First-principles data

r²SCAN on HSE06 geometries predicts that Co on La's site in hexagonal La2O3 (space group P-3m1) (charge 0, spin 2, about Cs symmetry, nucleus: La with 7 O at 2.36 to 2.73 Å, 3.96 Å from the atom with the most spin, mean of 2 alike) (remark: hardly checked against measurements for such a metal; the isotropic part lacks core polarization) has a ¹³⁹La Fermi contact hyperfine coupling of 5.97 MHz and an anisotropic HF constant b of ¹³⁹La (defined by A∥ = a + 2b) of 1.08 MHz.